Fm-3m LuS(100) on Pbca PdSe2(001) | r2SCAN+rVV10 (remark: this method failed a lab check: work of separation) | work of interfacial separation 1.67 J m⁻²
InGaZnO4(11-20) with a cubic TaN(100) overlayer | r2SCAN+rVV10 (remark: this method failed a lab check: work of separation) | work of interfacial separation 2.26 J m⁻²
Ag2MoO4(111) with a hexagonal BN(0001) overlayer, fit 2 | r2SCAN+rVV10 | work of interfacial separation 0.438 J m⁻² | shortest interfacial contact distance 2.45 Å | interface dipole potential -1.29 eV
tetragonal BaTiO3(100) with a Sr2Ta2O7(010) overlayer, fit 3 | r2SCAN+rVV10 | work of interfacial separation 1.44 J m⁻² | shortest interfacial contact distance 2.07 Å | interface dipole potential -0.627 eV
BaSb2O6(10-12) with a BiOBr(001) overlayer | r2SCAN+rVV10 | work of interfacial separation 0.319 J m⁻² | shortest interfacial contact distance 3.09 Å | interface dipole potential -0.429 eV
cubic CdSe(110) with a CaCN2(01-12) overlayer | r2SCAN+rVV10 | work of interfacial separation 0.408 J m⁻² | shortest interfacial contact distance 2.35 Å | interface dipole potential -0.789 eV
Ge(110) with a NaCl(100) overlayer, fit 2 | r2SCAN+rVV10 | work of interfacial separation 0.226 J m⁻² | shortest interfacial contact distance 3.04 Å | interface dipole potential -0.342 eV
Ag2SiS3(001) with a Ni3Si(100) overlayer | r2SCAN+rVV10 (remark: this method failed a lab check: work of separation) | work of interfacial separation 1.88 J m⁻²
Zr9S2(001) with a Pt(111) overlayer | r2SCAN+rVV10 | work of interfacial separation 6.13 J m⁻² | shortest interfacial contact distance 2.59 Å | ΔΦ (Pt relative to Zr9S2) 2.23 eV
Cu(110) with an YSe(100) overlayer, fit 4 | r2SCAN+rVV10 | work of interfacial separation 1.69 J m⁻² | shortest interfacial contact distance 2.65 Å | ΔΦ (YSe relative to Cu) -1.72 eV
AlF3(10-14) with a Mo3Ga(110) overlayer, fit 2 | r2SCAN+rVV10 (remark: this method failed a lab check: work of separation) | work of interfacial separation 0.920 J m⁻²
BeS(110) with a WP2(111) overlayer | r2SCAN+rVV10 (remark: this method failed a lab check: work of separation) | work of interfacial separation 0.606 J m⁻²
cubic TaN(100) with an IrO2(110) overlayer | r2SCAN+rVV10 | work of interfacial separation 4.11 J m⁻² | shortest interfacial contact distance 1.99 Å | ΔΦ (IrO2 relative to TaN) 2.87 eV
Ba2NF(10-14) with a MnSe(100) overlayer | r2SCAN+rVV10 | work of interfacial separation 1.18 J m⁻² | shortest interfacial contact distance 2.01 Å | interface dipole potential 3.32 eV
AlWO4(20-1) with a Na(110) overlayer | r2SCAN+rVV10 (remark: this method failed a lab check: work of separation) | work of interfacial separation 1.64 J m⁻²
Li2S(110) with a Sr3Ti2O7(001) overlayer | r2SCAN+rVV10 | work of interfacial separation 0.971 J m⁻² | shortest interfacial contact distance 1.93 Å | interface dipole potential -2.14 eV
Ca2Ge(001) with a RuAl2(101) overlayer, fit 2 | r2SCAN+rVV10 | work of interfacial separation 1.72 J m⁻² | shortest interfacial contact distance 2.64 Å | interface dipole potential 2.17 eV
GaSb(100) with a PbZrO3(001) overlayer | r2SCAN+rVV10 | work of interfacial separation 1.13 J m⁻² | shortest interfacial contact distance 1.87 Å | interface dipole potential -1.22 eV
HfRu(110) with a hexagonal La(0001) overlayer | r2SCAN+rVV10 | work of interfacial separation 2.88 J m⁻² | shortest interfacial contact distance 2.64 Å | ΔΦ (La relative to HfRu) -1.04 eV
CdP2(100) with a Sr2NBr(10-14) overlayer | r2SCAN+rVV10 | work of interfacial separation 0.715 J m⁻² | shortest interfacial contact distance 2.15 Å | interface dipole potential -1.56 eV
MgH2(100) with a WC(10-10) overlayer | r2SCAN+rVV10 (remark: this method failed a lab check: work of separation) | work of interfacial separation 2.29 J m⁻²
Zr(0001) coating on Ti2N(111) | r2SCAN+rVV10 | work of separation (WoS) 3.57 J m⁻² | W_ad (capped at 2γ_metal) 3.57 J m⁻² | contact angle (CA) 33.6 degrees | interfacial distance 1.19 Å
NiAl(110) with a WC(10-10) overlayer | r2SCAN+rVV10 | work of interfacial separation 3.85 J m⁻² | shortest interfacial contact distance 1.87 Å | ΔΦ (WC relative to NiAl) 0.511 eV
P-4m2 CdZnTe2(001) [zincblende (100)] on P-3m1 BaMg2P2(10-11), fit 2 | r2SCAN+rVV10 | work of interfacial separation 0.830 J m⁻² | shortest interfacial contact distance 2.36 Å | interface dipole potential 1.29 eV